* In-Ga-Zn oxide (amorphous, 5:1:3 metal atomic ratio), O atom (neighbours Zn at 1.95 Å (which has 4 O), In at 2.10 Å (5 O), In at 2.20 Å (5 O), In at 2.37 Å (6 O); 1.8 Å from the defect) at an O vacancy (charge +2; the missing O was bonded to 2 In and 2 Zn; nearest metals Zn at 1.8 Å, Zn at 2.0 Å, In at 2.4 Å, In at 2.4 Å and Ga at 3.1 Å): r2SCAN ΔSCF (remark: not checked against measurements; a learned potential made the glass; includes a lasting rearrangement of the glass; without the cell's charged background, about 0.2 eV higher per unit of positive charge) O 1s core-level binding energy shift relative to the O average in the defect-free film 0.17 eV
* Pd(111) (clean surface), Cl atom (in Cl2Si; bonded to Si; one of 2 alike) of reacted SiH2Cl2 (split into Cl2Si (on Pd) and 2 × H (on Pd)), coverage = 0.95/nm2: r2SCAN ΔSCF on r2SCAN+rVV10 geometries (remark: not checked against measurements; other products may be lower) Cl 2p3/2 BE shift (after adding the work function of the surface without adsorbates, reference: Cl attached to Si in SiH$_{2}$Cl$_{2}$ vapor) -2.53 eV, Cl 2p3/2 BE shift, initial-state part (adsorbate-free surface WF added, reference: Cl bonded to Si in gas-phase SiH$_{2}$Cl$_{2}$) 0.13 eV, electronic relaxation part of the work-function-corrected chlorine 2p3/2 XPS shift vs. Cl attached to Si in SiH$_{2}$Cl$_{2}$ vapour (Φ of the adsorbate-free surface added) -2.66 eV
* amorphous oxide of In and Ga in the atomic ratio 3:1, In atom (neighbours O at 2.09, 2.14, 2.21, 2.24 and 2.28 Å; H at 1.84 Å; nearest metal Ga at 3.09 Å; 1.84 Å from the defect) at an O vacancy holding two H (charge 0; as two H on metals; the missing O was bonded to 3 In and 1 Ga; nearest metals In at 2.1 Å, Ga at 2.2 Å, In at 2.3 Å, In at 2.4 Å and In at 3.3 Å): r2SCAN (remark: such values missed their lab check, which had only other elements; a learned potential made the glass) indium-115 quadrupolar coupling C_Q -139 MHz, η$_{Q}$ 0.38
* aniline adsorbed on bare Si(111), with adatoms and rest atoms (2×2), undissociated, 0.65 molecules/nm²: HSE06-D3//r2SCAN+rVV10 (remark: the same calculation in r2SCAN+rVV10 missed its lab check) adsorption energy, negative when adsorption is favourable -1.52 eV
* AlN, Hg-on-Al substitution, charge +1, spin 1, about Cs symmetry, nucleus: Al with 4 N at 1.88 to 1.90 Å, 1.9 Å from the atom with the most spin: HSE06 (remark: the isotropic part lacks core polarization) a$_{iso}$(²⁷Al) -9.47 MHz, ²⁷Al anisotropic hyperfine constant b (A∥ = a + 2b) 0.42 MHz
* reaction Cu(Me-amd)* → Cu* + Me-amd* on Al-terminated θ-CuAl2(001), Me-amd: N,N'-dimethylacetamidinate: r2SCAN+rVV10//rev-vdW-DF2 (remark: the same calculation in rev-vdW-DF2 missed its lab check; the saddle has no imaginary mode on a rigid slab) E$_{TS}$ − E$_{IS}$, with the adsorbed reactant as initial state 0.35 eV, apparent activation barrier, referenced to the gas-phase reactant -4.48 eV
* Ni in Fm-3m, free-standing 2.94 nm thick (100) film, 17 atomic layers: RPBE on rescaled PBEsol geometries density of states at the Fermi level 1.74 states/(eV atom)
* monoclinic HfO$_{2}$ in P2$_{1}$/c, monoclinic, Mg-on-Hf substitution next to a H interstitial defect, overall spin moment 1 μB when the defect charge is -2, 0 μB when it is -3, metastable arrangement when it is -2: r2SCAN (remark: one charge is never the lowest (negative U); the pair isn't bound at some charges; one vibration describes it poorly; the host also self-traps holes; from an extrapolated curve; such barriers missed their lab check, and real ones can be far lower) hole capture barrier from Marcus theory (initial charge state -3) 0.01 eV
* oxygen vacancy (V_O) in amorphous indium gallium zinc oxide with In:Ga:Zn = 2:1:2: HISS (remark: a learned potential made the glass; not checked against measurements) inter-sample standard deviation of the +2/0 thermodynamic charge transition level, between the lowest-energy sites of each charge state 0.19 eV
* In-Ga-Zn oxide (amorphous, 2:1:1 metal atomic ratio), In atom (bonded to 6 O; 3.60 Å from the defect) at an O vacancy (charge +2; the missing O was bonded to 1 In and 2 Ga; nearest metals Ga at 1.7 Å, Ga at 2.2 Å, In at 2.3 Å, Zn at 3.1 Å and In at 3.3 Å): HSE06 on r2SCAN geometries (remark: such values missed their lab check, which had only other elements; a learned potential made the glass; includes a lasting rearrangement of the glass) indium-115 quadrupolar coupling C_Q -180 MHz
* the gas-phase dissociation Co(CO)2(NO)(py)⁻ (in loosely held pieces) → Co(CO)2(NO)⁻ + pyridine, py: pyridine: ωB97M-V//ωB97X-D3(BJ) (remark: not checked against measurements; spin-contaminated) dissociation energy at 0 K 0.35 eV
* unmodified platinum (111), ordered monolayer of C6H6O (R-OH → RO* + ½ H2, R = phenyl), molecular coverage 4.28 nm⁻², 2 per periodic cell: BEEF-vdW on rev-vdW-DF2 geometries (remark: not checked against measurements) SAM formation energy per molecule vs the unfunctionalized surface and gas-phase precursor (negative if exothermic) 0.39 eV, work function of the surface without the monolayer 5.92 eV